r2SCAN+rVV10 gives one He atom in amorphous Si44O66 (SiOₓ, x = 1.5) (at one cell's lowest site, centred 3.1 Å from the nearest atom of the undisturbed glass, closest contact He to O 3.11 Å, at rest) (remark: the glass is a bond-switching model) a highest harmonic frequency of the guest (host atoms fixed) of 90 cm-1, a 2nd highest harmonic frequency of the guest (host atoms fixed) of 80 cm-1 and a 3rd highest harmonic normal-mode frequency of the gas species with the glass network fixed of 60 cm-1. r2SCAN+rVV10 gives one Xe atom in a-GeSe2 (at one cell's bottleneck, in a ring of 10 Ge and 10 Se atoms, centred 2.48 Å from the nearest atom of the undisturbed glass, closest contact Xe to Se 3.20 Å, at the transition state) (remark: a learned potential made the glass; the top is approximate, as no saddle converged) a highest harmonic frequency of the guest (host atoms fixed) of 90 cm-1 and a 2nd highest harmonic frequency of the guest (host atoms fixed) of 70 cm-1. r2SCAN+rVV10 gives one NO molecule in organosilicate glass (SiCOH) with one methyl group to each Si (modelled as Si22C22O33H66) (at one cell's bottleneck, centred 1.61 Å from the nearest atom of the undisturbed glass, closest contact O to H 2.47 Å, at the transition state) (remark: the glass is a bond-switching model; the search can miss sites where the gas takes an electron or reacts; what the saddle joins is unconfirmed; a lower path may be missing; the top is approximate, as no saddle converged) a highest harmonic frequency of the guest (host atoms fixed) of 1970 cm-1, a 2nd highest harmonic frequency of the guest (host atoms fixed) of 190 cm-1, a 3rd highest harmonic normal-mode frequency of the gas species with the glass network fixed of 150 cm-1, a 4th highest harmonic vibrational wavenumber of the guest in the rigid glass of 110 cm-1 and a 5th highest harmonic vibrational wavenumber of the guest in the rigid glass of 80 cm-1. r2SCAN+rVV10 predicts that one NH3 molecule in amorphous As2Se3 (at one cell's bottleneck, centred 2.41 Å from the nearest atom of the undisturbed glass, closest contact H to Se 2.35 Å, at the transition state) (remark: a learned potential made the glass; a lower path may be missing) has a highest harmonic frequency of the guest (host atoms fixed) of 3540 cm-1, a 2nd highest harmonic frequency of the guest (host atoms fixed) of 3490 cm-1, a 3rd highest harmonic normal-mode frequency of the gas species with the glass network fixed of 3340 cm-1, a 4th highest harmonic vibrational wavenumber of the guest in the rigid glass of 1600 cm-1, a 5th highest harmonic vibrational wavenumber of the guest in the rigid glass of 1580 cm-1 and a 6th highest harmonic vibrational wavenumber of the guest in the rigid glass of 1090 cm-1. r2SCAN+rVV10 gives one He atom in a-LaAlO3 (at one cell's lowest site, centred 2.56 Å from the nearest atom of the undisturbed glass, closest contacts He to O 2.62 Å and He to O 2.63 Å, at rest) (remark: a learned potential made the glass) a highest harmonic frequency of the guest (host atoms fixed) of 310 cm-1, a 2nd highest harmonic frequency of the guest (host atoms fixed) of 200 cm-1 and a 3rd highest harmonic normal-mode frequency of the gas species with the glass network fixed of 180 cm-1. r2SCAN+rVV10 gives one H2O molecule in a-MgSiO3 (at one cell's bottleneck, in a ring of 1 Mg, 5 Si and 6 O atoms, centred 1.23 Å from the nearest atom of the undisturbed glass, closest contact H to O 1.51 Å, at the transition state) (remark: a learned potential made the glass; bonds of the glass change; for the intact gas, which may also react with the glass; one of the path's saddles is unconfirmed, so the barrier may be too low; a lower path may be missing) a highest harmonic frequency of the guest (host atoms fixed) of 3500 cm-1, a 2nd highest harmonic frequency of the guest (host atoms fixed) of 2810 cm-1, a 3rd highest harmonic normal-mode frequency of the gas species with the glass network fixed of 1550 cm-1, a 4th highest harmonic vibrational wavenumber of the guest in the rigid glass of 1050 cm-1, a 5th highest harmonic vibrational wavenumber of the guest in the rigid glass of 980 cm-1 and a 6th highest harmonic vibrational wavenumber of the guest in the rigid glass of 500 cm-1. r2SCAN+rVV10 gives one triplet O2 molecule in a-SnO2 (at one cell's lowest site, centred 1.28 Å from the nearest atom of the undisturbed glass, closest contact O to O 2.34 Å, at rest) (remark: a learned potential made the glass; bonds of the glass change; the search can miss sites where the gas takes an electron or reacts) a highest harmonic frequency of the guest (host atoms fixed) of 1400 cm-1, a 2nd highest harmonic frequency of the guest (host atoms fixed) of 380 cm-1, a 3rd highest harmonic normal-mode frequency of the gas species with the glass network fixed of 310 cm-1, a 4th highest harmonic vibrational wavenumber of the guest in the rigid glass of 170 cm-1, a 5th highest harmonic vibrational wavenumber of the guest in the rigid glass of 150 cm-1 and a 6th highest harmonic vibrational wavenumber of the guest in the rigid glass of 140 cm-1. r2SCAN+rVV10 gives one Ar atom in a-La2Si2O7 (at one cell's lowest site, centred 2.89 Å from the nearest atom of the undisturbed glass, closest contact Ar to O 2.99 Å, at rest) (remark: a learned potential made the glass) a highest harmonic frequency of the guest (host atoms fixed) of 130 cm-1, a 2nd highest harmonic frequency of the guest (host atoms fixed) of 120 cm-1 and a 3rd highest harmonic normal-mode frequency of the gas species with the glass network fixed of 90 cm-1. r2SCAN+rVV10 predicts that one NH3 molecule in amorphous GeO2 (at one cell's lowest site, centred 2.54 Å from the nearest atom of the undisturbed glass, closest contact H to O 1.79 Å, at rest) (remark: a learned potential made the glass) has a 7th highest harmonic vibrational wavenumber of the guest in the rigid glass of 790 cm-1, a 8th highest harmonic vibrational wavenumber of the guest in the rigid glass of 740 cm-1, a 9th highest harmonic vibrational wavenumber of the guest in the rigid glass of 430 cm-1, a 10th highest harmonic vibrational wavenumber of the guest in the rigid glass of 270 cm-1, a 11th highest harmonic vibrational wavenumber of the guest in the rigid glass of 240 cm-1 and a 12th highest harmonic vibrational wavenumber of the guest in the rigid glass of 170 cm-1. r2SCAN+rVV10 gives one HCl molecule in a-TiSi2O6 (at one cell's lowest site, centred 2.46 Å from the nearest atom of the undisturbed glass, closest contact H to O 1.63 Å, at rest) (remark: a learned potential made the glass; for the intact gas, which may also react with the glass) a highest harmonic frequency of the guest (host atoms fixed) of 2270 cm-1, a 2nd highest harmonic frequency of the guest (host atoms fixed) of 730 cm-1, a 3rd highest harmonic normal-mode frequency of the gas species with the glass network fixed of 620 cm-1, a 4th highest harmonic vibrational wavenumber of the guest in the rigid glass of 210 cm-1, a 5th highest harmonic vibrational wavenumber of the guest in the rigid glass of 160 cm-1 and a 6th highest harmonic vibrational wavenumber of the guest in the rigid glass of 90 cm-1. r2SCAN+rVV10 gives one triplet O2 molecule in amorphous Si40O70 (SiOₓ, x = 1.75) (at one cell's lowest site, centred 3.26 Å from the nearest atom of the undisturbed glass, closest contact O to O 3.21 Å, at rest) (remark: the glass is a bond-switching model; the search can miss sites where the gas takes an electron or reacts) a highest harmonic frequency of the guest (host atoms fixed) of 1630 cm-1, a 2nd highest harmonic frequency of the guest (host atoms fixed) of 80 cm-1, a 3rd highest harmonic normal-mode frequency of the gas species with the glass network fixed of 70 cm-1, a 4th highest harmonic vibrational wavenumber of the guest in the rigid glass of 50 cm-1 and a 5th highest harmonic vibrational wavenumber of the guest in the rigid glass of 30 cm-1. r2SCAN+rVV10 predicts that one Ar atom in a-MgAl2O4 (at one cell's lowest site, centred 2.15 Å from the nearest atom of the undisturbed glass, closest contact Ar to O 2.59 Å, at rest) (remark: a learned potential made the glass; bonds of the glass change) has a highest harmonic frequency of the guest (host atoms fixed) of 260 cm-1, a 2nd highest harmonic frequency of the guest (host atoms fixed) of 230 cm-1 and a 3rd highest harmonic normal-mode frequency of the gas species with the glass network fixed of 130 cm-1. r2SCAN+rVV10 gives one Ar atom in a-Sc2O3 (at one cell's lowest site, centred 2.34 Å from the nearest atom of the undisturbed glass, closest contact Ar to Sc 2.56 Å, at rest) (remark: a learned potential made the glass) a highest harmonic frequency of the guest (host atoms fixed) of 260 cm-1, a 2nd highest harmonic frequency of the guest (host atoms fixed) of 200 cm-1 and a 3rd highest harmonic normal-mode frequency of the gas species with the glass network fixed of 140 cm-1. r2SCAN+rVV10 gives one CO2 molecule in a-GeS2 (at one cell's lowest site, centred 2.67 Å from the nearest atom of the undisturbed glass, closest contact O to Ge 2.52 Å, at rest) (remark: a learned potential made the glass) a 7th highest harmonic vibrational wavenumber of the guest in the rigid glass of 100 cm-1, a 8th highest harmonic vibrational wavenumber of the guest in the rigid glass of 80 cm-1 and a 9th highest harmonic vibrational wavenumber of the guest in the rigid glass of 30 cm-1. r2SCAN+rVV10 gives one triplet O2 molecule in a-HfO2 (at one cell's bottleneck, centred 1.52 Å from the nearest atom of the undisturbed glass, closest contact O to O 2.11 Å, at the transition state) (remark: a learned potential made the glass; bonds of the glass change; the search can miss sites where the gas takes an electron or reacts; for the intact gas, which may also react with the glass; the gas only turns or shifts at the saddle; the gas is partly an ion, which semilocal DFT favours; some of the gas's spin passes to the glass; a lower path may be missing) a highest harmonic frequency of the guest (host atoms fixed) of 1050 cm-1, a 2nd highest harmonic frequency of the guest (host atoms fixed) of 460 cm-1, a 3rd highest harmonic normal-mode frequency of the gas species with the glass network fixed of 370 cm-1, a 4th highest harmonic vibrational wavenumber of the guest in the rigid glass of 340 cm-1 and a 5th highest harmonic vibrational wavenumber of the guest in the rigid glass of 260 cm-1. r2SCAN+rVV10 predicts that one Kr atom in a-ZrSiO4 (at one cell's lowest site, centred 1.82 Å from the nearest atom of the undisturbed glass, closest contact Kr to O 2.80 Å, at rest) (remark: a learned potential made the glass; bonds of the glass change) has a highest harmonic frequency of the guest (host atoms fixed) of 130 cm-1, a 2nd highest harmonic frequency of the guest (host atoms fixed) of 70 cm-1 and a 3rd highest harmonic normal-mode frequency of the gas species with the glass network fixed of 50 cm-1.